Computed values

Formula; Case; Functional; Remark; Core-level S 2p3/2 binding energy (from the vacuum level of the adsorbate-free surface, calibrated to one measured line) [eV]
bare monoclinic HfO2(-111); "S atom (in SH; bonded to H, and to Hf of the surface) of reacted H2S (split into SH (on Hf) and H (on O)), coverage 0.76 per nm²"; HSE06 ΔSCF on r²SCAN+rVV10 geometries; "its lab check passed, but had no case like this; other products may be lower"; 166.78